orthorhombic BC2N (space group Pmm2, no. 25), -1.5% equibiaxial strain in (100) by SevenNet-0+D3(BJ) (machine-learned potential) -> total energy per atom referenced to zero strain 7.259 meV per atom, average of the two in-plane principal stresses (tension taken as positive) -13.60 GPa
rhombohedral Sb3Ga2P4As (space group R3m, no. 160) by LDA -> D(E) averaged from about 0.2 eV below to about 0.2 eV above EF 0.185 states/eV per atom
monoclinic Ge3SiO8 (space group P2/m, no. 10), at 10 gigapascals by r2SCAN -> a-axis length 4.291 Å, unit cell dimension b 2.807 Å, unit-cell parameter c 8.607 Å, ρ 5.989 g/cc, nearest-neighbor distance averaged over all atoms 1.818 Å, Ge-site bond length averaged over the 6 nearest neighbours 1.862 Å
tetragonal HfSiO (space group P4/nmm, no. 129) by RPBE (remark: doubtful) -> D(E) averaged from about 0.2 eV below to about 0.2 eV above EF 0.157 states/eV per atom
cubic strontium titanium trioxide, -2.4% equibiaxial strain in (110) by GW (G0W0@PBE) -> calculated direct gap Eg,dir 3.469 eV [observed: unstrained SrTiO3 (Pm-3m): smallest direct gap = 3.74 eV (photoelectrolysis quantum efficiency)]
monoclinic ZnMnSb2O7 (space group C2, no. 5) by PBE -> highest spin moment of any atom 4.419 Bohr magnetons
orthorhombic K4Cl3Br (space group Pmmm, no. 47), +1.2% equibiaxial strain in (010) by PET-MAD-S 1.6 (machine-learned potential) -> average volume per atom 28.4 A^3/atom
trigonal Sn2TiS4Se2 (space group P-3m1, no. 164) by LDA -> calculated direct gap Eg,dir 0.250 eV